crystal & space group & theory & result \\
\hline
AgCaCoH6 & F-43m & DFT-PBEsol & volume 8.3 Å³ per atom \\
V6Mo3Mn2Cr & Cmmm & DFT-r2SCAN & volume 13.1 Å³ per atom \\
G-phase MnAl₁₂ & - & MGGAC & density of states within about 0.4 eV of the Fermi level 0.230 states/eV per atom \\
FeCo₂In₂Ga₂ & Fmmm, no. 69 & PBEsol+DMFT & calculated band gap 0.00 eV \\